DFT results

formula & symmetry & system & functional & remark & result \\
\hline
electron-impact ion-pair formation from gas-phase Sn(GeH$_3$)Cl$_3$ giving Sn(GeH$_3$)Cl$_2$⁺ and Cl⁻ & - & - & B2GP-PLYP-D3(BJ)//ωB97X-D3(BJ) & not checked against measurements & thermochemical threshold energy at 0 K 7.62 eV \\
normal Ga-O bond near the interface of a-HfO$_2$ on a-InGaZnO$_4$ & - & 1.4 Å into the amorphous InGaZnO4 from interface 1, total charge 0, reaction: among the atoms of Ga-O + H2, a step that breaks Ga-H, Ga-H and O-H and forms Ga-H, Ga-H and O-H & r2SCAN+rVV10 + transition-state theory with a kT/h prefactor & one path at one site in one model; a more direct path may be much lower; not checked against measurements & log10 of the zero-point-corrected forward rate per second (at 125 °C) 3.3; log10 of the zero-point-corrected forward rate per second (at 400 °C) 7.4; log10 of the zero-point-corrected reverse rate per second (at 125 °C) -1.7; log10 of the zero-point-corrected reverse rate per second (at 400 °C) 4.5 \\
CCHCHC* → 2 CHC* on Ni(111) & - & - & harmonic transition-state theory on r2SCAN+rVV10//rev-vdW-DF2 & the same calculation in rev-vdW-DF2 missed its lab check on barriers & log10 of the forward rate constant in s⁻¹ (200 °C) 0.2; log10 of the forward rate constant in s⁻¹ (300 °C) 2.5; log10 of the forward rate constant in s⁻¹ (400 °C) 4.2; log10 of the backward rate constant in s⁻¹ (300 °C, per site at unit coverages) 3.1 \\
a-TiO$_2$ (4.1 OH/nm²) & - & reaction O-H* + MoO2Cl2 → O-MoO2Cl* + HCl at a full inhibitor layer of 3-hexyne (bound by hexyne + H* → C6H11*; 2.7 per nm²), less one molecule per cell,, 1.46 nm² cell & r2SCAN+rVV10 & an unconfirmed saddle; one patch of a glass that a learned potential made & reacting H-Cl distance at the transition state 1.42 Å; reacting Mo-O distance at the transition state 2.01 Å; reacting O-H distance at the transition state 1.43 Å; reacting Mo-Cl distance at the transition state 3.26 Å \\
HfZrO4 & Pc & La on Hf's site, polar orthorhombic phase, Hf and Zr in alternate (001) planes, charge 0, spin 1/2, about C1 symmetry, nucleus: O with 2 Hf at 2.13 to 2.20 Å, 1 Zr at 2.27 Å and 1 O at 2.28 Å, with the most spin & PBEsol on HSE06 geometries & a lower, rearranged state exists; the defect's images may have set the spin's place & isotropic ¹⁷O hyperfine coupling a -32.8 MHz; axial ¹⁷O hyperfine coupling b (A∥ = a + 2b) -70.1 MHz; quadrupole coupling eQVzz/h of ¹⁷O -6.21 MHz; net spin on the atom (in its Voronoi cell) 0.454 electrons \\
the gas-phase dissociative ionization e⁻ + Y(OH)3 → Y(OH)2⁺ + OH + 2 e⁻ & - & - & r2SCAN-D4//ωB97X-D3(BJ) & not checked against measurements & thermochemical threshold energy at 0 K 10.75 eV \\
subsurface interstitial O under the Pd(111) surface & - & 1.7 O atoms/nm², most stable site up to 2.15 Å deep & BEEF-vdW on rescaled rev-vdW-DF2 geometries & the same calculation in rev-vdW-DF2 missed its lab check on pure metals & absorption energy (O taken from gaseous H2O minus H2, negative if exothermic) 2.87 eV; energy relative to O on the surface 1.72 eV \\
amorphous HfO2 with 6.7 OH per nm² & - & C atom (bonded to 2 H, O and C; one of 4 alike) of intact adsorbed Si(OEt)4, coverage 0.84 per nm² & PBEsol ΔSCF on r2SCAN+rVV10 geometries & its lab check passed, but had no case like this; one small patch, and a learned potential made the glass; a bond of the surface opens & core-level C 1s binding energy (from the vacuum level of the adsorbate-free surface, calibrated to one measured line) 291.04 eV \\
gas-phase ion-pair process e⁻ + Cr(OH)$_2$ → Cr(OH)⁺ + OH⁻ + e⁻ & - & - & ωB97M-V//ωB97X-D3(BJ) & not checked against measurements & thermochemical threshold energy at 0 K 9.89 eV \\
AlN(10-10), with one NH2 on each top Al and one H on each top N & - & reaction N-AlMe(OiPr)* + NH3 + NH3 → N-Al(NH2)(OiPr)* + CH4 + NH3 (co-reactant's ligand exchange; following N-H* + AlMe2(OiPr) → N-AlMe(OiPr)* + CH4; the grafted Al is bonded to one N and one NH2 of the surface), 0.93 nm² cell & r2SCAN+rVV10 & this method missed its lab check on barriers; a higher saddle may lie on the way; the saddle covers only a later part of the step & activation barrier (from the adsorbed state) 2.35 eV; transition-state energy (relative to the separated reactants) 1.44 eV; reverse barrier (from the adsorbed products) 2.38 eV; overall barrier (largest rise from any state to a later one, desorption included) 2.35 eV \\
Te-substituted 3C-SiC (F-43m) at a doping level of 1.5×10²¹ atoms/cm³ (3.12% of C lattice positions) & - & periodic array of neutral dopants, at the undoped r2SCAN lattice, no spin-orbit coupling & DFT (r2SCAN) & not checked against measurements & Fermi level above the conduction band edge (undoped host with as many electrons in rigid bands) 0.960 eV; density of states at the Fermi level (undoped host with as many electrons in rigid bands) 5.6e+21 per eV per cm³ \\
gaseous CFBr⁺ & - & doublet, cation of: bromofluoromethylene & ωB97X-D3(BJ) & - & harmonic wavenumber (mode 1 of 3 in ascending order) 400 cm-1; harmonic wavenumber (mode 2 of 3 in ascending order) 783 cm-1; harmonic wavenumber (mode 3 of 3 in ascending order) 1534 cm-1 \\
inward diffusion of H at the Al-terminated RuAl(100) surface & - & 1.4 H atoms/nm², from its most stable site up to 2.15 Å deep to that 2.15 to 4.3 Å deep & RPBE on rescaled rev-vdW-DF2 geometries & not checked against measurements; has an imaginary mode, so a lower structure may lie near & overall barrier (without zero-point energy) 0.18 eV \\
anatase TiO$_2$ co-doped with 2 Y on Ti and 2 Cl on O sites per 8 formula units & - & lowest arrangement found, stress-free, space group P-1 & DFT-PBEsol & not checked against measurements; functionals give different forms of the anatase cell & calculated band gap 2.5 eV \\
(0001) facet of LaF$_3$ & - & ligand transfer F* + SiCl2(CH3)2 → Cl* + SiFCl(CH3)2, which hands Cl to a top La atom (originally bonded to 9 F), 1.33 nm² cell & transition-state theory on r2SCAN+rVV10 & this method missed its lab check on barriers; other bonds change too & log10 of the rate of crossing the barrier in s⁻¹ (from the gas at 1 Torr, per free site, 150 °C) 0.5; log10 of the rate of crossing the barrier in s⁻¹ (from the gas at 1 Torr, per free site, 250 °C) 0.5; log10 of the rate of crossing the barrier in s⁻¹ (from the gas at 1 Torr, per free site, 350 °C) 0.6; log10 of the rate constant of crossing the barrier in s⁻¹ (from the adsorbed state, 150 °C) 4.8; log10 of the rate constant of crossing the barrier in s⁻¹ (from the adsorbed state, 250 °C) 6.3; log10 of the rate constant of crossing the barrier in s⁻¹ (from the adsorbed state, 350 °C) 7.2 \\
gaseous MoO2F⁻ & - & singlet, anion of: fluorodioxomolybdenum & ωB97X-D3(BJ) & - & harmonic wavenumber (mode 1 of 6 in ascending order) 103 cm-1; harmonic wavenumber (mode 2 of 6 in ascending order) 205 cm-1; harmonic wavenumber (mode 3 of 6 in ascending order) 295 cm-1; harmonic wavenumber (mode 4 of 6 in ascending order) 562 cm-1; harmonic wavenumber (mode 5 of 6 in ascending order) 941 cm-1; harmonic wavenumber (mode 6 of 6 in ascending order) 1001 cm-1 \\
a-In-Zn-O (cation ratio In:Zn = 1:2) & - & O atom (bonded to 1 In and 3 Zn; 3.58 Å from the defect) at an O vacancy (charge 0; the missing O was bonded to 1 In and 3 Zn; nearest metals In at 1.3 Å, Zn at 1.7 Å, Zn at 2.4 Å, Zn at 2.6 Å and Zn at 3.5 Å) & HSE06 on r2SCAN geometries & such values missed their lab check; a learned potential made the glass & quadrupole coupling C_Q of ¹⁷O 2.60 MHz \\
cyclo[CCHCHCHCH]* ⟶ cyclo[CCCHCHCH]* + H* on Al$_3$Ti(110) with Al termination & - & - & r2SCAN+rVV10//rev-vdW-DF2 & not checked against measurements & reaction energy (each species adsorbed separately) -0.17 eV \\
t-phase Hf$_{0.5}$Zr$_{0.5}$O$_2$ (P42/nmc) with 6.25% Fe (cation-site basis) and 1.56% compensating O vacancies (O-site basis) & - & stress-free, one quasi-random Hf15Zr15Fe2O63 cell & HSE06 on r2SCAN+rVV10 geometries & the same calculation in r2SCAN+rVV10 missed its lab check & energy relative to the polar Pca21 phase 28.8 meV per formula unit \\
wurtzite ZnO doped with 50% Cd on the cation sites & - & stress-free, one quasi-random Zn24Cd24O48 cell & hybrid DFT (HSE06) & not checked against measurements & lattice constant a 3.436 Å; lattice constant c 5.454 Å \\
an extra Al atom in porous organosilicate glass (SiCOH) with two methyl groups to three Si & - & charge +2, mean over cells' lowest sites & DFT (r2SCAN) & the glass is a bond-switching model & Bader charge of Al 1.84 e; net spin moment 1 μB \\
the 180° domain wall on (31-40) in wurtzite LiI & - & an IDB* with a kink every 3½ cells, whose step moves those kinks, at -3% biaxial strain across the polar axis & HSE06 on r2SCAN+rVV10 geometries & not checked against measurements; small changes of the gap are unreliable & calculated band gap (of a single domain, on the supercell's k-mesh) 5.4 eV; calculated band gap (with the walls, on the supercell's k-mesh) 5.4 eV; valence band edge relative to a single domain's 0.01 eV; conduction band edge relative to a single domain's 0.01 eV \\
Si (elemental silicon) & - & substitutional Zn impurity paired with a substitutional C impurity, net spin 1 μB at charge -1 and 0 μB at charge -2 & DD-r2SCAN & such values missed their lab check & relaxation energy (charge -1, from the geometry of charge -2) 0.13 eV; Huang Rhys factor (charge -1, from the geometry of charge -2) 5.5; effective phonon energy (charge -1, along the -1/-2 configuration coordinate) 23 meV; relaxation energy (charge -2, from the geometry of charge -1) 0.16 eV; Huang Rhys factor (charge -2, from the geometry of charge -1) 6.0; effective phonon energy (charge -2, along the -1/-2 configuration coordinate) 27 meV \\
the reaction CHCHCCHO* + O* → CHCHCCO* + OH* on Cu(111) & - & - & RPBE//rev-vdW-DF2 & not checked against measurements & reaction energy (each species adsorbed separately) -0.35 eV \\
hexagonal germanium(IV) oxide & - & substitutional F on the O site & r2SCAN with HSE06 band edges & the host's gap may be too narrow; the carriers probably lie mostly on the host's atoms; this method missed its lab check & transition level above valence band (+1/-1) 4.07 eV; transition level below conduction band (+1/-1) 1.41 eV \\
SiF$_3$ on the Si-terminated tetragonal MoSi$_2$(112) surface at an initial F coverage of 14.5 atoms/nm² & - & 1.24 nm² cell & rev-vdW-DF2 & the surface itself rearranges; the layer rearranges into a higher form than its reference, and a lower one may exist; an adsorbed state may be short-lived; the layer has a lower arrangement that the search missed; may include a further rebuilding of the surface & shortest bond from adsorbate Si to surface Si 2.39 Å; longest F-Si bond length within the adsorbate 1.59 Å \\
the gas-phase dissociative electron attachment e⁻ + SnCl3(OtBu) → SnCl3 + OtBu⁻ & - & - & ωB97M-V//ωB97X-D3(BJ) & not checked against measurements & thermochemical threshold energy at 0 K 1.41 eV \\
outward diffusion of N at the Ir(111) surface & - & 1.7 N atoms/nm², from its most stable site 2.15 to 4.3 Å deep to that up to 2.15 Å deep & BEEF-vdW + harmonic transition-state theory on rescaled rev-vdW-DF2 geometries and vibrations & - & log10 of the rate constant in s⁻¹ (200 °C) -10.2; log10 of the rate constant in s⁻¹ (300 °C) -6.1; log10 of the rate constant in s⁻¹ (400 °C) -3.3 \\
breakdown of CHCHCCHCH already adsorbed on Al-terminated θ-CuAl$_2$(001) into co-products CHCHC* and C$_2$H$_2$* & - & - & rev-vdW-DF2 & this method missed its lab check; a much lower path may exist & activation barrier from the adsorbed reactant 1.44 eV \\
clean (110) face of AlAs & - & reaction PH3(g) → PH2* + H* (dissociative adsorption; PH2 goes to the Al atom and H to the As atom) at two bonded surface atoms (bare Al and bare As), 1.36 nm² cell & HSE06-D3(BJ)//r2SCAN+rVV10 & r2SCAN+rVV10 missed its lab check on barriers & activation barrier (from the adsorbed state) 1.44 eV; transition-state energy (relative to the separated reactants) 0.29 eV; reverse barrier 1.09 eV \\
wurtzite Al$_{0.67}$Sc$_{0.33}$N doped with 12.5% In on the cation sites & - & stress-free, one quasi-random Al26Sc16In6N48 cell, uniform polarization reversal through the layered hexagonal structure & HSE06 on r2SCAN+rVV10 geometries & not checked against measurements & switching barrier 113.1 meV per formula unit \\
aluminum- and gallium-doped Pca2_1 Hf$_{0.5}$Zr$_{0.5}$O$_2$ with the two dopants on 6.25% and 6.25% of the cation sites respectively and 3.12% of the O sites vacant for charge compensation & - & stress-free, one quasi-random Hf14Zr14Al2Ga2O62 cell & r2SCAN+rVV10 & the polar phase is strongly distorted & mean Born effective charge of Al 3.32 e; mean Born effective charge of Hf 5.14 e; mean Born effective charge of Zr 5.24 e; mean Born effective charge of Ga 3.42 e; mean Born effective charge of O -2.56 e \\